DFT results

Compound & Symmetry & Functional & Electron effective mass [mₑ] \\
\hline
ordered Hg$_{0.75}$Zn$_{0.25}$S & Cm & HSE06 hybrid DFT & 0.09 \\